First-principles data

r²SCAN gives Ti5GaSn2 [I4/mcm] a cell volume per atom of 17.9 Å3/atom.
r²SCAN gives CaIrPtGa2 [P4/nmm] a L* value of 82, a CIE 1976 a* coordinate of 0.00, a CIELAB yellow-blue coordinate b* of 7 and a CIELAB chroma C* of 7.
r2SCAN+rVV10 gives Ba2SrSn2Sb4 [C2/m] a wavelength of the reflectance dip of 700 nm and a reflectivity at the dip of 39 %.
r2SCAN+rVV10 predicts that La4Sb2O [I4/mmm] has an absorptive part of the interband relative permittivity at 0.5 eV of 49, an absorptive part of the interband relative permittivity at 0.75 eV of 34, an absorptive part of the interband relative permittivity at 1 eV of 13, an absorptive part of the interband relative permittivity at 1.25 eV of 13, an absorptive part of the interband relative permittivity at 1.5 eV of 9.7 and an absorptive part of the interband relative permittivity at 2 eV of 8.8.
r2SCAN+rVV10 gives C10H9Cl4N3Pt [P21/m] a ΔE_hull of 223 meV atom⁻¹, an atomization energy per atom of 4.79 eV/atom, a ρ_calc of 2.66 g/cc and a ΔHf (incl. SOC) of -0.204 eV/atom.
r2SCAN+rVV10 gives Mg2AuGaSe4 [I-42m] an electron eff. mass (ab plane) of 0.15 m0 and an electron effective mass along c of 0.17 m0.
r²SCAN predicts that CoRh5Ga6 [Immm] has a shortest Co–Ga bond length of 2.54 Å and a shortest Rh–Ga bond length of 2.57 Å.
r²SCAN gives Hf5ZrN6 [C2/m] a formation energy of -1.89 eV/atom.